Computed values

Within GGA-PBEsol, Co substituting for Fe (next to 6 Fe, 4 Ti and 4 Zr) in ZrTi2Fe3 (space group P4/mmm) (1 in 12) (remark: doubtful) is found to have a net spin moment of the cell of 0.891 μB.

Within GGA-PBEsol, substitutional antimony on the silicon site (site 1 of 2) in YDS (Y2Si2O7) (space group P21/m, no. 11) (1 in every 8 substituted) is found to have a net spin moment of the cell of 1 μB and a largest spin moment on one atom of 0.173 μB.

Rh substituting for Sr (4-fold site) in SrHfO3 (space group Cmcm) (1 in 8) was studied in N12, where its net spin moment of the cell equals 3 μB and its largest spin moment on one atom equals 2.173 μB.

A neutral fluorine interstitial in Sc2InF7 (space group Cmmm, no. 65) (supercell size: 30 atoms) was studied in r²SCAN, where its net spin moment of the cell equals 1 μB and its largest spin moment on one atom equals 0.265 μB.

Y substituting for Sr (site 3 of 3) in SrSiO3 (space group P-1) (1 in 6) was studied in LDA (remark: doubtful: the moment doesn't fit the electron count, so bands are partly filled on this k-mesh), where its net spin moment of the cell equals 0.777 μB and its largest spin moment on one atom equals 0.239 μB.

Within r2SCAN+rVV10, substitutional manganese on the titanium site in TiPdSi (space group Pnma, no. 62) (Mn doping level: 12.5%) (remark: doubtful: the moment doesn't fit the electron count, so bands are partly filled on this k-mesh) is found to have a net spin moment of the cell of 3.247 μB and a largest spin moment on one atom of 3.901 μB.

The neutral iron vacancy in CsFeF4 (space group P4/nmm, no. 129) (supercell size: 24 atoms) was studied in GGA-PBEsol (remark: not the ground state), where its net spin moment of the cell equals 13.98 μB and its largest spin moment on one atom equals 4.137 μB.

Within LDA, substitutional tantalum on the tellurium site in β-tellurium trioxide (1 in every 8 substituted) (remark: doubtful) is found to have a net spin moment of the cell of 0.247 μB and a largest spin moment on one atom of 0.008 μB.

Within GGA-PBEsol, substitutional selenium on the iodine site in NaICl2 (space group P63/mmc, no. 194) (1 in every 8 substituted) is found to have a net spin moment of the cell of 1 μB and a largest spin moment on one atom of 0.504 μB.

Substitutional phosphorus on the oxygen site (site 3 of 3) in K2LiBO3 (space group P1, no. 1) (1 in every 18 substituted) was studied in GGA-PBEsol, where its net spin moment of the cell equals 1 μB and its largest spin moment on one atom equals 0.263 μB.

Cd substituting for La in Ba2LaTaO6 (space group R-3) (1 in 4) was studied in mBEEF (remark: doubtful), where its net spin moment of the cell equals 0.998 μB.

Within SOGGA11, substitutional titanium on the aluminum site (site 3 of 5) in InAl5Sb6 (space group Pm, no. 6) (1 in every 10 substituted) is found to have a net spin moment of the cell of 1 μB and a largest spin moment on one atom of 0.803 μB.

The neutral chlorine vacancy in aluminum trichloride (AlCl3) (space group R-3, no. 148) (supercell size: 32 atoms) was studied in r2SCAN+rVV10, where its net spin moment of the cell equals 1 μB and its largest spin moment on one atom equals 0.115 μB.

Substitutional vanadium on the hafnium site in hafnium trisulfide (HfS3) (space group P21/m, no. 11) (1 in every 8 substituted) was studied in vdW-DF-cx, where its net spin moment of the cell equals 1 μB and its largest spin moment on one atom equals 1.000 μB.

Substitutional selenium on the chlorine site (site 2 of 2) in SrTl2SnCl6 (space group R3, no. 146) (1 in every 18 substituted) was studied in SCAN+rVV10, where its net spin moment of the cell equals 1 μB and its largest spin moment on one atom equals 0.317 μB.

Within GGA-PBEsol, substitutional iodine on the selenium site (next to 4 Hg) in ordered Hg0.375Zn0.625S0.625Se0.375 (space group P3m1, no. 156) (1 in every 9 substituted) (remark: doubtful: the moment doesn't fit the electron count, so bands are partly filled on this k-mesh) is found to have a net spin moment of the cell of 0.529 μB and a largest spin moment on one atom of 0.028 μB.